Simulation summary

Calculations on rhombohedral Mn3WO6 (R-3, #148) with PBEsol+DMFT at 600 K yield a magnetic ions' share of the states at the poorer edge of that gap of 2 %.
With DFT-r2SCAN, we obtain for hexagonal Ti2CN (P63/mmc, #194) a density of 5.06 g/cm³, an energy above competing phases of 121 meV/atom, a cohesive energy of 6.82 eV/atom and a states at Fermi level of 0.33 per eV per atom.
With DFT-r2SCAN, we obtain for TaCrReB6 (P3m1) (no spin) a bulk modulus of 312 GPa.
With DFT-r2SCAN, we obtain for EuMg2Bi2 (P-3m1) a density of 6.56 g/cm³, an energy above competing phases of -136 meV/atom and a cohesive energy of 2.76 eV/atom.